First-principles data

We ran PBEsol on HSE06 geometries on N_Al in wurtzite aluminum nitride (charge +3, spin 1/2, about Cs symmetry, nucleus: Al with 4 N at 1.88 to 1.91 Å, 4.77 Å from the atom with the most spin, mean of 2 alike) (remark: the sign means little, as η is near 1) and found that its e²qQ/h of ²⁷Al is 2.48 MHz.
When a Mg_Al-V_O pair in alpha-alumina (R-3c) (charge 0, spin 1/2, about C1 symmetry, nucleus: Al with 5 O at 1.80 to 1.96 Å, 2.91 Å from the atom with the most spin) is calculated with PBEsol on HSE06 geometries, the e²qQ/h of ²⁷Al is 4.30 MHz and the net unpaired spin inside the atomic Voronoi polyhedron is 0.135 electrons.